G₀W₀@HSE06 with spin-orbit coupling run on Al₂SiTe (I4̄2d, no. 122), start: HSE06 finished: G₀W₀ margin of the topological class = 1.90 eV, E_inv (G0W0, negative for inverted bands) = 1.90 eV
G₀W₀@HSE06 with spin-orbit coupling run on In₂SnTe (I4̄2d, no. 122), start: HSE06 finished: G₀W₀ margin of the topological class = 0.17 eV, E_inv (G0W0, negative for inverted bands) = 0.17 eV